{"compound": "BeCdGe2As4", "space_group": "I-4, No. 82", "method": "HSE06", "formation energy per atom [eV atom⁻¹]": -0.15}
{"compound": "WRu2Zn", "space_group": "Fm-3m, No. 225", "method": "HSE06", "formation energy per atom [eV atom⁻¹]": -0.26}